{"compound": "Ni3Si", "space_group": "Pm-3m", "system": "bound Cl–vacancy pair, with the vacancy on the Ni site,, Cl coordination: 4 Ni + 4 Si", "method": "r2SCAN", "remark": "not checked against measurements; the small cell strains the interstitial, raising its energy", "vacancy trapping energy of interstitial chlorine neglecting zero-point energy (positive when trapping is favorable) [eV]": 4.15, "vacancy trapping energy of interstitial chlorine with zero-point correction (positive when trapping is favorable) [eV]": 4.17}